Simulation summary

formula  symmetry  system  theory  result
Fe2CoNiB2  Cm  -  PET-OMat-S (machine-learned potential)  Voigt–Reuss–Hill shear modulus 107.4 GPa; polycrystalline Young's modulus (Hill) 280.1 GPa; ω_max(Γ) of the simulation cell 518.0 cm⁻¹; mixing energy relative to Fe3NiB2 and Co3NiB2 in the Fmm2 structure 2.493 meV per atom
CaPd2As2  I4/mmm  -  r²SCAN  volume per atom 19.0 Å³ per atom
NbSSe3W  P3m1, No. 156  W_Se⁰ center (site 2 of 3), 24-atom cell  rev-vdW-DF2  average DOS within approximately ±0.4 eV of the Fermi level 0.451 states/eV per atom
cubic BaO3Sn  Pm-3m, No. 221  In_Sn center, 1 in 8  PBE  substitutional energy 1.83 eV